Calculated properties

tetragonal Al$_4$Au$_2$YSi in P4/nmm, No. 129, neutral Au-on-Si antisite, periodic cell with 32 atoms
functional: HSE03
density of states N(E) averaged over approximately E$_F$ ± 0.4 eV: 0.227 states/eV per atom

trigonal ordered HfS$_{0.6}$SeTe$_{0.4}$ in P3m1, No. 156, substitutional P on the Se site (site 2 of 5), on 1 of 15 sublattice sites
functional: HSE06+D3(BJ)
density of states N(E) averaged over approximately E$_F$ ± 0.4 eV: 0.092 states/eV per atom

monoclinic Cu$_8$PtNi$_3$Co$_2$ in C2, No. 5
functional: r²SCAN
density of states N(E) averaged over approximately E$_F$ ± 0.4 eV: 0.700 states/eV per atom
spin polarization ratio near the Fermi energy: -48.58 %
largest local magnetic moment (spin contribution): 2.012 Bohr magnetons

VRh in P4/mmm
functional: WC
density of states N(E) averaged over approximately E$_F$ ± 0.4 eV: 1.108 states/eV per atom

trigonal V2W2S5Te3 in P3m1, neutral Te vacancy (Vac_Te) (site 2 of 3), 36-atom simulation cell
functional: rVV10
density of states N(E) averaged over approximately E$_F$ ± 0.4 eV: 0.396 states/eV per atom
spin polarization ratio near the Fermi energy: -21.43 %
M$_{tot}$ per cell: 4.776 Bohr magnetons
largest local magnetic moment (spin contribution): 0.815 Bohr magnetons

monoclinic ZrAsS in C2/m, No. 12, neutral Zr vacancy, periodic cell with 30 atoms
functional: r²SCAN
density of states N(E) averaged over approximately E$_F$ ± 0.4 eV: 0.260 states/eV per atom

orthorhombic ordered TaW$_{0.25}$Mo$_{0.75}$ in Pmmm, No. 47, neutral Mo vacancy (site 1 of 2), periodic cell with 32 atoms
functional: r2SCAN+SOC
density of states N(E) averaged over approximately E$_F$ ± 0.4 eV: 0.803 states/eV per atom

tetragonal SnTe$_2$ in I4/mmm, No. 139, substitutional Sb on the Sn site, on 1 of 10 sublattice sites
functional: DFT-LDA
density of states N(E) averaged over approximately E$_F$ ± 0.4 eV: 0.544 states/eV per atom

trigonal Mo$_2$ZrSiC$_4$ in P3m1, No. 156
functional: HISS
density of states N(E) averaged over approximately E$_F$ ± 0.4 eV: 0.222 states/eV per atom

tetragonal AgNiCo$_2$ in P4/mmm, No. 123, substitutional Zn on the Ni site, on 1 of 8 sublattice sites
functional: r²SCAN
density of states N(E) averaged over approximately E$_F$ ± 0.4 eV: 0.868 states/eV per atom
spin polarization ratio near the Fermi energy: -67.01 %
largest local magnetic moment (spin contribution): 2.047 Bohr magnetons

Pt2Si3 in P63/mmc, Rh substituting for Si (6-fold site), 4.17% Rh
functional: SOGGA
density of states N(E) averaged over approximately E$_F$ ± 0.4 eV: 0.297 states/eV per atom

Hf2N in Pnnm, neutral H interstitial, 24-atom cell
functional: GGA-PBEsol
density of states N(E) averaged over approximately E$_F$ ± 0.4 eV: 0.415 states/eV per atom

La5Sn3O in P63/mcm
functional: TM
density of states N(E) averaged over approximately E$_F$ ± 0.4 eV: 0.637 states/eV per atom

TaW3Mo2N6 in Cm, neutral Mo vacancy (site 1 of 2), 36-atom cell
functional: GGA-PBEsol
density of states N(E) averaged over approximately E$_F$ ± 0.4 eV: 0.376 states/eV per atom

tetragonal Np$_2$Se$_5$ in P4$_2$/nmc, No. 137, neutral Se vacancy (4-fold site), periodic cell with 28 atoms
functional: GGA-PBEsol
density of states N(E) averaged over approximately E$_F$ ± 0.4 eV: 1.919 states/eV per atom
spin polarization ratio near the Fermi energy: 92.54 %
largest local magnetic moment (spin contribution): 3.403 Bohr magnetons

monoclinic V$_2$PdS$_2$Se$_4$ in C2/m, No. 12, neutral vanadium vacancy, periodic cell with 27 atoms
functional: r2SCAN+rVV10
density of states N(E) averaged over approximately E$_F$ ± 0.4 eV: 0.251 states/eV per atom

monoclinic SnAuNi$_4$ in C2/m, No. 12
functional: r²SCAN
density of states N(E) averaged over approximately E$_F$ ± 0.4 eV: 1.158 states/eV per atom

trigonal NbTaN in P-3m1, No. 164, neutral N vacancy (next to 6 Ta), periodic cell with 24 atoms
functional: r2SCAN+D3(BJ)
density of states N(E) averaged over approximately E$_F$ ± 0.4 eV: 0.505 states/eV per atom

trigonal Zn$_6$Pd$_3$La$_2$ in P31m, No. 157
functional: MS0
density of states N(E) averaged over approximately E$_F$ ± 0.4 eV: 0.477 states/eV per atom

tetragonal Al$_5$CoTa in P4/mmm, No. 123, substitutional Pd on the Co site, on 1 of 4 sublattice sites
functional: WC
density of states N(E) averaged over approximately E$_F$ ± 0.4 eV: 0.492 states/eV per atom

Ce2CuPtIn in Pmc21
functional: HSE12s
remark: doubtful: the average over energy may be far from the value at the Fermi level itself, and can even change the other way
density of states N(E) averaged over approximately E$_F$ ± 0.4 eV: 1.030 states/eV per atom

orthorhombic Cr$_3$Mo$_4$ in Cmmm, No. 65, substitutional Pb on the Mo site (14-fold site), on 1 of 16 sublattice sites
functional: GGA-PBEsol
density of states N(E) averaged over approximately E$_F$ ± 0.4 eV: 0.952 states/eV per atom

rhombohedral SnPd$_4$Mn$_2$Sb in R-3m, No. 166, substitutional Cd on the Sb site, on 1 of 4 sublattice sites
functional: GGA-PBEsol
density of states N(E) averaged over approximately E$_F$ ± 0.4 eV: 0.478 states/eV per atom
spin polarization ratio near the Fermi energy: -18.22 %
M$_{tot}$ per cell: 33.22 Bohr magnetons
largest local magnetic moment (spin contribution): 3.959 Bohr magnetons

Zr5Te6 in P-3m1, Br substituting for Te (site 3 of 3), 1 in 18
functional: GGA-PBEsol
density of states N(E) averaged over approximately E$_F$ ± 0.4 eV: 0.594 states/eV per atom